r2SCAN shifted to the HSE06 gap predicts that Li2CeMnS4 (Imma) has a refractive index at long wavelengths of 2.68, an electronic permittivity of 7.19, a refractive index at 589 nm of 2.84, a birefringence at long wavelengths of 0.156, a birefringence at 589 nm of 0.717 and an onset of direct absorption at 1 per μm of 1.35 eV.
r2SCAN+U shifted to the HSE06 gap gives Mn9(PO4)8 (P-1) a refractive index at long wavelengths of 2.38, an electronic permittivity of 5.66, a refractive index at 589 nm of 1.80, a birefringence at long wavelengths of 1.216, a birefringence at 589 nm of 0.114 and an onset of direct absorption at 1 per μm of 0.55 eV.
r2SCAN+rVV10 shifted to the HSE06 gap predicts that C6H6CaCl2N2O (Pc) has a refractive index at long wavelengths of 1.69, an electronic permittivity of 2.84, a refractive index at 589 nm of 1.72, a birefringence at long wavelengths of 0.238, a birefringence at 589 nm of 0.265 and a Abbe number of 30.
r2SCAN shifted to the HSE06 gap gives Sr2AgTcO6 (P21/c) a refractive index at long wavelengths of 2.87, an electronic permittivity of 8.25, a refractive index at 589 nm of 2.75, a birefringence at long wavelengths of 0.286, a birefringence at 589 nm of 1.294 and an onset of direct absorption at 1 per μm of 1.37 eV.
r2SCAN shifted to the HSE06 gap gives RuNb3(PO4)6 (R3) a refractive index at long wavelengths of 1.86, an electronic permittivity of 3.45, a refractive index at 589 nm of 2.01, a birefringence at long wavelengths of 0.026, a birefringence at 589 nm of 0.065 and an onset of direct absorption at 1 per μm of 2.19 eV.
r2SCAN shifted to the HSE06 gap gives Ca3Cu3(AsO4)4 (P21/c) a refractive index at long wavelengths of 1.76, an electronic permittivity of 3.08, a refractive index at 589 nm of 1.78, a birefringence at long wavelengths of 0.071, a birefringence at 589 nm of 0.081 and a Abbe number of 35.
r2SCAN shifted to the HSE06 gap gives Ac2NHTe (I-4m2) a refractive index at long wavelengths of 2.63, an electronic permittivity of 6.92, a refractive index at 589 nm of 2.84, a birefringence at long wavelengths of 0.033, a birefringence at 589 nm of 0.026 and an onset of direct absorption at 1 per μm of 1.98 eV.
r2SCAN shifted to the HSE06 gap+SOC gives CsTlPb2Br6 (R3) a refractive index at long wavelengths of 2.17, an electronic permittivity of 4.71, a refractive index at 589 nm of 2.41, a birefringence at long wavelengths of 0.049, a birefringence at 589 nm of 0.046 and an onset of direct absorption at 1 per μm of 1.84 eV.
r2SCAN shifted to the HSE06 gap+SOC gives Cs4La3BiS8 (R-3m) a refractive index at long wavelengths of 2.28, an electronic permittivity of 5.21, a refractive index at 589 nm of 2.44, a birefringence at long wavelengths of 0.119, a birefringence at 589 nm of 0.165 and a Abbe number of 9.0.
r2SCAN shifted to the HSE06 gap gives TlH2PO3Se (Cm) a refractive index at long wavelengths of 2.02, an electronic permittivity of 4.07, a refractive index at 589 nm of 2.10, a birefringence at long wavelengths of 0.145, a birefringence at 589 nm of 0.175 and a Abbe number of 17.
r2SCAN+rVV10 shifted to the HSE06 gap gives Al2SeS2 (I41md) a refractive index at long wavelengths of 2.16, an electronic permittivity of 4.67, a refractive index at 589 nm of 2.24, a birefringence at long wavelengths of 0.008, a birefringence at 589 nm of 0.007 and a Abbe number of 21.
r2SCAN+rVV10 shifted to the HSE06 gap gives OsHBrCl6 (P1) a refractive index at long wavelengths of 2.46, an electronic permittivity of 6.03, a refractive index at 589 nm of 1.85, a birefringence at long wavelengths of 1.144, a birefringence at 589 nm of 0.523 and an onset of direct absorption at 1 per μm of 1.33 eV.
r2SCAN shifted to the HSE06 gap gives NaCuZrS3 (Cmcm) a refractive index at long wavelengths of 2.75, an electronic permittivity of 7.56, a refractive index at 589 nm of 3.10, a birefringence at long wavelengths of 0.403, a birefringence at 589 nm of 0.607 and an onset of direct absorption at 1 per μm of 1.46 eV.
r2SCAN+rVV10 shifted to the HSE06 gap gives CsNaZrS3 (Cmcm) a refractive index at long wavelengths of 2.14, an electronic permittivity of 4.58, a refractive index at 589 nm of 2.27, a birefringence at long wavelengths of 0.120, a birefringence at 589 nm of 0.177 and a Abbe number of 9.9.
r2SCAN+rVV10 shifted to the HSE06 gap gives C10H17Cl3CuN4O (P-1) a refractive index at long wavelengths of 1.67, an electronic permittivity of 2.78, a refractive index at 589 nm of 1.70, a birefringence at long wavelengths of 0.059, a birefringence at 589 nm of 0.065 and a Abbe number of 21.
r2SCAN+rVV10 shifted to the HSE06 gap predicts that InSbCl6 (P3) has a refractive index at long wavelengths of 2.01, an electronic permittivity of 4.05, a refractive index at 589 nm of 2.09, a birefringence at long wavelengths of 0.057, a birefringence at 589 nm of 0.061 and a Abbe number of 17.
r2SCAN shifted to the HSE06 gap+SOC predicts that Tl2BaTe2 (R-3m) has a refractive index at long wavelengths of 3.08, an electronic permittivity of 9.49, a refractive index at 589 nm of 3.89, a birefringence at long wavelengths of 0.244, a birefringence at 589 nm of 0.516 and an onset of direct absorption at 1 per μm of 1.69 eV.
r2SCAN shifted to the HSE06 gap gives SrReF6 (Fm-3m) a refractive index at long wavelengths of 1.41, an electronic permittivity of 1.97, a refractive index at 589 nm of 1.41, a Abbe number of 65, an onset of direct absorption at 1 per μm of 4.27 eV and a calculated onset above band gap of 0.17 eV.
r2SCAN+rVV10 shifted to the HSE06 gap gives AuI3 (P-1) a refractive index at long wavelengths of 3.57, an electronic permittivity of 12.8, a refractive index at 589 nm of 2.36, a birefringence at long wavelengths of 2.491, a birefringence at 589 nm of 0.797 and an onset of direct absorption at 1 per μm of 1.03 eV.
r2SCAN+rVV10 shifted to the HSE06 gap predicts that C10H22Cl4N2Pd (P21/c) has a refractive index at long wavelengths of 1.71, an electronic permittivity of 2.92, a refractive index at 589 nm of 1.74, a birefringence at long wavelengths of 0.027, a birefringence at 589 nm of 0.028 and a Abbe number of 25.
r2SCAN shifted to the HSE06 gap predicts that CsKIrF6 (P312) has a refractive index at long wavelengths of 1.46, an electronic permittivity of 2.12, a refractive index at 589 nm of 1.47, a birefringence at long wavelengths of 0.012, a birefringence at 589 nm of 0.019 and an onset of direct absorption at 1 per μm of 5.29 eV.
r2SCAN shifted to the HSE06 gap gives BiMg2O2(PO4) (Pnma) a refractive index at long wavelengths of 1.83, an electronic permittivity of 3.37, a refractive index at 589 nm of 1.87, a birefringence at long wavelengths of 0.063, a birefringence at 589 nm of 0.072 and a Abbe number of 37.
r2SCAN+rVV10 shifted to the HSE06 gap predicts that C11H15N5O3 (P-1) has a refractive index at long wavelengths of 1.75, an electronic permittivity of 3.07, a refractive index at 589 nm of 1.80, a birefringence at long wavelengths of 0.348, a birefringence at 589 nm of 0.399 and a Abbe number of 18.
r2SCAN+rVV10 shifted to the HSE06 gap gives Au(H5O2)(NO3)4·H2O (C2/c) a refractive index at long wavelengths of 1.76, an electronic permittivity of 3.11, a refractive index at 589 nm of 1.81, a birefringence at long wavelengths of 0.154, a birefringence at 589 nm of 0.183 and a Abbe number of 19.